When a surface Zr atom (bonded to 6 O, and to N of the adsorbate; 1.0 Å below the adsorbate-free surface's top heavy atom; one of 3 alike) beside the adsorbed product of the step Hf(NEtMe)4 → Hf(NEtMe)3* + NEtMe* on bare m-ZrO₂(1̄11) surface (surface coverage 0.75 nm⁻²) is calculated with r2SCAN on r2SCAN+rVV10 geometries (remark: the product may have lower forms), the atoms-in-molecules (AIM) charge on Zr in the ground state is 2.60 e, the Bader charge of Zr with the core hole (hole charge included) is 2.63 e and the max–min spread in initial-state Zr 3d5/2 chemical shifts among like atoms is 0.27 eV.

We ran r2SCAN+rVV10 on single Zr atom on freestanding pristine monolayer 1T-TiS₂ (at the site where it adsorbs) and found that its Q_B(Zr) is 1.73 e, its Hirshfeld magnetic moment of Zr is 0.41 μB, its M_tot is 1.01 μB, its shortest zirconium–sulfur distance is 2.34 Å and its shortest zirconium–titanium distance is 3.20 Å.